Ge2ZnH6 (I4/mmm); DFT (r2SCAN) (remark: doubtful: it includes the strain energy of another functional's geometry); ΔHf: 0.61 eV atom⁻¹